Calculated properties

In2GeTe6 (space group C2/c)
functional: r²SCAN+rVV10
first-neighbor distance r(Ge–Te): 2.59 Å
first-neighbor distance r(In–Te): 2.77 Å
shortest Te–Te distance: 2.78 Å

CaLa2ScSe4 (space group P2/m)
functional: r²SCAN+rVV10
mean Ca Bader volume: 13.2 Å³
mean La Bader volume: 23.5 Å³
mean Sc Bader volume: 12.2 Å³
mean Se Bader volume: 32.5 Å³

EuMg2 (space group P63/mmc)
functional: r2SCAN
E_f: -0.13 eV atom⁻¹

Sc3Fe2Ge4 (space group P-1)
functional: r2SCAN
elastic constant C11: 177 GPa
elastic constant C12: 92.2 GPa
elastic constant C13: 49.8 GPa
elastic constant C22: 137 GPa
elastic constant C23: 43.1 GPa
elastic constant C33: 220 GPa

C3H6Cl4CuN2O (space group P21/c)
functional: r²SCAN+rVV10
first-neighbor distance r(O–H): 0.97 Å
first-neighbor distance r(N–H): 1.02 Å
first-neighbor distance r(C–H): 1.07 Å
first-neighbor distance r(C–N): 1.33 Å
first-neighbor distance r(C–Cl): 1.68 Å
first-neighbor distance r(Cu–O): 2.03 Å

SrBi4Cu3O12 (space group Im-3)
functional: r2SCAN
bulk modulus: 147 GPa

PbHg3Br8 (space group C2/m)
functional: r²SCAN+rVV10
E_f: -0.64 eV atom⁻¹

Mn2TaAl (space group Fm-3m)
functional: r²SCAN with spin–orbit coupling
μ_orb of Mn (spins ∥ a): -0.009 μB
μ_orb of Ta (spins ∥ a): -0.049 μB